Calculated properties

When Si(NH3)2F4·2NH3 in Cmce is calculated with r2SCAN+rVV10, the ∂Eg/∂p is 79.1 meV/GPa, the theoretical hydrostatic deformation potential of the gap (dE_g/dlnV) is -1.60 eV, the theoretical dE_g^dir/d ln V is -1.60 eV and the B is 20.2 GPa.